Computed values

We ran r²SCAN on ScCo4Zn (space group F-43m) and found that its theoretical band gap is 0.00 eV.

When NiPdTaTe$_3$ (nickel palladium tantalum telluride) (space group No. 11) is calculated with HSE, the theoretical band gap is 0.00 eV.

We ran HSE on Cl$_2$CoH$_2$MgO$_2$ (space group No. 156) and found that its theoretical band gap is 4.57 eV.

When intermetallic Sc$_3$Au$_2$Zn (space group No. 123) is calculated with r²SCAN, the theoretical band gap is 0.00 eV.

We ran HSE on Na$_4$Ni$_3$O$_{10}$Sb$_2$ (space group No. 12) and found that its theoretical band gap is 3.77 eV.

We ran HSE on Ca2Pb (space group Pnma) and found that its theoretical band gap is 0.36 eV. In experiments on it, the band gap is 0.46 eV (PbCl2 type).

We ran HSE on β-K2SO4-type K$_2$O$_4$Se and found that its theoretical band gap is 5.99 eV.

When Rh$_8$SbTe$_2$ (space group No. 71) is calculated with r²SCAN, the theoretical band gap is 0.00 eV.

We ran HSE on AgAu$_5$Ge (silver gold germanide) (space group No. 123) and found that its theoretical band gap is 0.00 eV.

We ran r2SCAN+rVV10 on GeNbTe$_6$ (space group No. 12) and found that its theoretical band gap is 0.00 eV.

We ran r2SCAN+rVV10 on PtC$_{10}$N$_2$H$_8$Cl$_2$F$_2$ (space group No. 2) and found that its theoretical band gap is 2.60 eV.

When La$_2$Pt$_8$As (lanthanum platinum arsenide) (space group No. 38) is calculated with r²SCAN, the theoretical band gap is 0.00 eV.

When Cs$_2$K$_2$CdAs$_2$ (cesium potassium cadmium arsenide) (space group No. 166) is calculated with HSE, the theoretical band gap is 1.20 eV.

When Ba2MgPt4Ga3 (space group P-4m2) is calculated with r²SCAN, the theoretical band gap is 0.00 eV.

We ran HSE on H$_2$Na$_3$O$_6$Re (space group No. 11) and found that its theoretical band gap is 4.30 eV.

We ran HSE on Mg$_4$N$_{12}$P$_6$Se (space group No. 217) and found that its theoretical band gap is 6.30 eV.